Calculated properties

| Formula | Symmetry | Case | Functional | Remark | Result |
|---|---|---|---|---|---|
| Li4Ir3F | P63/mmc, #194 | - | r2SCAN+rVV10 | - | bulk modulus B 150 GPa |
| Li5Cu(PO4)2 | Pm, #6 | - | r2SCAN+U | - | shear modulus G 43 GPa; E 111 GPa |
| TlAlGe2O6 | I41/a, #88 | - | r2SCAN meta-GGA | - | bulk modulus B 47 GPa |
| ordered Hf0.5Zr0.5Os | Fm-3m, #225 | - | r2SCAN meta-GGA | - | E_f -0.70 eV/atom |
| YScO2 | R-3m, #166 | - | r2SCAN meta-GGA | - | atomic volume 16.7 Å³/atom |
| Hf2TiPt3Zn3 | Cmcm, #63 | - | r2SCAN meta-GGA | - | magnetization M 0.00 μB/atom |
| Po2Te | C2 | - | r2SCAN meta-GGA | - | theoretical smallest direct gap 0.47 eV |
| Hf6WO6N6 | R-3, #148 | - | HSE06 hybrid DFT | - | theoretical VBM–CBM gap 2.72 eV |
| MgGaAlO4 | Imma | - | DD-RSH-CAM with spin-orbit coupling | - | theoretical DD-RSH-CAM direct–fundamental gap difference E_g,dir − E_g 0.00 eV |
| In(TeO3)F | Pnma, #62 | - | r2SCAN meta-GGA | - | r2SCAN-calculated ε_inf 3.33 |
| RaGeAs2 | C2/c, #15 | - | HSE06+D3 | - | magnetization M 0.00 μB/atom |
| Y4C3 | I-43d, #220 | temperature: 600, bands: hse06, carriers: holes, doping: 19 | strained cells' stresses (r2SCAN) | - | longitudinal elastic modulus (AMSET input) 119 GPa |
| FeCoSi2 | P21/m | (101) surface | r2SCAN meta-GGA | - | surface formation energy 2.27 J m⁻² |
| Li6LaAs3 | R-3m | temperature: 900, bands: hse06, carriers: electrons, doping: 19 | r2SCAN's bands fitted to HSE06's (with spin-orbit coupling) | - | input bandgap (HSE06+SOC) 0.83 eV |
| CoAuO2 | R-3m, #166 | temperature: 300 | Boltzmann equation in the hybrid HSE06 | - | orientationally averaged κ_ph at T = 300 K from the BTE with HSE06 force constants 74.29 W/m-K; κ_L along the lowest-κ direction at 300 K (HSE06, BTE) 48.21 W/m-K; max/min LTC anisotropy at 300 K (DFT-HSE06 + BTE) 1.81; average phonon linewidth-to-frequency ratio at 300 K from the Boltzmann transport equation with HSE06 0.46 %; relative coherence contribution to the lattice thermal conductivity at 300 K (BTE, HSE06) 0.11 % |
| CsPt9AgGeSb2 | Amm2, #38 | - | r2SCAN meta-GGA | - | shear modulus G 38 GPa; E 98 GPa |
| Ti2Pt9Sn | P4/mmm, #123 | - | linear response in r2SCAN | - | λ_ep (r2SCAN) 0.17 |
| (10-17) SrNi2Si surface | R-3m, #166 | no spin | r2SCAN meta-GGA | - | work function φ 2.74 eV |
| HfP2O7 | P-1, #2 | - | r2SCAN meta-GGA | without LO-TO splitting | highest phonon wavenumber at q = 0 (without LO–TO splitting) 1291 cm^-1 |
| MgBe4Se5 | I-4, #82 | - | HSE06 hybrid DFT | - | theoretical VBM–CBM gap 3.65 eV |
| PdSi3P4 | P-43m, #215 | - | r2SCAN meta-GGA | - | theoretical smallest direct gap 0.75 eV |
| NaZnGa3As2Se2 | P3m1 | temperature: 300 | Boltzmann equation in r2SCAN | - | average lattice thermal conductivity at 300 K from the Boltzmann transport equation with r2SCAN 4.01 W/m-K; κ_lat along the lowest-conductivity axis (T = 300 K, r²SCAN) 1.36 W/m-K; κ_L,max/κ_L,min (r2SCAN, 300 K) 3.9; mean phonon Γ/ω (r2SCAN, 300 K) 1.4 %; coherence fraction κ_C/(κ_P + κ_C) at 300 K from r2SCAN BTE calculations 2.91 % |
| Ti2Ta2O9 | C2/m, #12 | - | r2SCAN meta-GGA | - | shear modulus G 41.9 GPa; E 113 GPa |
| Cs2CuO2 | Immm | - | r2SCAN+U | - | largest atomic magnetic moment 0.37 Bohr magnetons; saturation magnetic polarisation J_s 0.00 T; energy by which FM order is favored over the best competing order -2 meV per magnetic atom |